formula	symmetry	case	method	remark	result
Co2Ni2CuAl5	P2/m	-	LDA	-	density of states within about 0.2 eV of the Fermi level 0.486 states/eV per atom
Ni2Si	P6_3/mmc	on the lattice of Pd2Si	GGA-PBEsol	-	density of states within about 0.2 eV of the Fermi level 0.767 states/eV per atom; largest spin moment on one atom 0.001 μB
TaV5Rh2	P-4m2	+2% biaxial strain in the (001) plane	LDA	doubtful: the average over energy may be far from the value at the Fermi level itself, and can even change the other way	density of states within about 0.2 eV of the Fermi level 0.869 states/eV per atom
Fe4ZnGaN2	P-6m2	-	r2SCAN+rVV10	-	density of states within about 0.2 eV of the Fermi level 0.424 states/eV per atom; spin polarisation near the Fermi level -9.32 %; largest spin moment on one atom 2.654 μB